DFT results

Q: What does r2SCAN meta-GGA give for Ta2Ni on GaP(001)?
A: The specific interfacial energy is 0.40 J/m^2.

Task: estimate the r2SCAN meta-GGA result for β-Ga<sub>2</sub>O<sub>3</sub>(001) covered by RuB<sub>2</sub>.
Answer: specific interfacial energy 1.17 J/m^2

Task: estimate the r2SCAN meta-GGA result for Si(111) covered by CoSi<sub>2</sub>, with interfacial N.
Answer: specific interfacial energy 0.39 J/m^2

Q: What does r2SCAN meta-GGA give for LuB2 on Si(001)?
A: The specific interfacial energy is 1.34 J/m^2.

Task: estimate the r2SCAN meta-GGA result for NbB on c-BN(001).
Answer: specific interfacial energy 4.47 J/m^2

Task: estimate the r2SCAN meta-GGA result for Be on AlGaN2(0001).
Answer: specific interfacial energy -0.32 J/m^2

Task: estimate the r2SCAN meta-GGA result for Si(111) covered by La<sub>5</sub>Si<sub>3</sub>, with interfacial Se.
Answer: specific interfacial energy -0.82 J/m^2

Q: What does r2SCAN meta-GGA give for AlN(10-10) covered by TaNi<sub>2</sub>?
A: The specific interfacial energy is 2.66 J/m^2.

Q: What does r2SCAN meta-GGA give for ScB12 on InGaP2(110)?
A: The specific interfacial energy is 1.10 J/m^2.

Q: What does r2SCAN meta-GGA give for GaN(0001) covered by MgIn?
A: The specific interfacial energy is 1.24 J/m^2.

Q: What does r2SCAN meta-GGA give for Si(100) covered by MgCu<sub>2</sub>?
A: The specific interfacial energy is 0.88 J/m^2.

Q: What does r2SCAN meta-GGA give for SiGe(110) covered by Zr<sub>5</sub>Pb<sub>3</sub>?
A: The specific interfacial energy is -0.20 J/m^2.

Q: What does r2SCAN meta-GGA give for CaGe on β-Ga2O3(001)?
A: The specific interfacial energy is -2.75 J/m^2.

Task: estimate the r2SCAN meta-GGA result for GaN(000-1) covered by ZrCr<sub>2</sub>.
Answer: specific interfacial energy -0.24 J/m^2

Task: estimate the r2SCAN meta-GGA result for AlGaAs<sub>2</sub>(110) covered by ErSb.
Answer: specific interfacial energy 0.67 J/m^2

Q: What does r2SCAN meta-GGA give for AlN(0001) covered by LuSi?
A: The specific interfacial energy is 1.88 J/m^2.